{"compound": "BaPdGa", "space_group": "P2₁3, no. 198", "system": "(001)-oriented surface, 10.2 Å thick film", "method": "DFT-PBEsol", "work function [eV]": 2.45}
{"compound": "Ir5CoAl4", "system": "(110) film, about 8 Å thick, with Ni for the outermost Co", "method": "HISS", "work function [eV]": 4.99}
{"compound": "Cs₂Rb₂HgBi₂", "space_group": "R3̄m, no. 166", "method": "DFT-r2SCAN", "remark": "doubtful", "harmonic average of the effective mass of holes over crystal directions [m_e]": 1.211}
{"compound": "CsNa2TaSe2S2", "space_group": "Fmm2", "method": "DFT-HSE06", "theoretical band gap [eV]": 3.11}
{"compound": "Nb₃Te₄", "space_group": "P6₃/m, no. 176", "system": "selenium dopant on a tellurium site (6-fold site), 1-in-16 replacement", "method": "DFT-PBEsol", "energy of substitution [eV]": -0.77}
{"compound": "UNi₂P₂", "space_group": "I4/mmm, no. 139", "system": "neutral nickel-site vacancy, supercell of 25 atoms", "method": "DFT-PBEsol", "average nearest-neighbor outward relaxation at the defect site [Å]": -0.107, "maximum host-atom displacement Δr_max [Å]": 0.107}
{"compound": "WRh5", "space_group": "P-62m", "method": "PBEsol+DMFT", "largest screened d-shell local moment in the paramagnetic phase [Bohr magnetons]": 0.108, "maximum instantaneous local moment of a d shell [Bohr magnetons]": 1.292}
{"compound": "FrZnBi", "space_group": "P6̄m2, no. 187", "method": "PET-MAD-S 1.6 (machine-learned potential)", "incompressibility [GPa]": 22}